Calculated properties

With HSE06 on r²SCAN geometries, we obtain for an In atom (bonded to 4 O; 3.84 Å from the defect) at an O vacancy holding two H (charge 0; as two H on metals; the missing O was bonded to 2 Ga and 1 Zn; nearest metals Ga at 1.9 Å, Zn at 2.1 Å, Ga at 2.2 Å, In at 3.4 Å and Ga at 3.7 Å) in InGaZnO₄ (amorphous, low density, 5.24 g/cm³) (remark: such values missed their lab check, which had only other elements; a learned potential made the glass) a C_Q (e²qQ/h) of ¹¹⁵In of 370 MHz.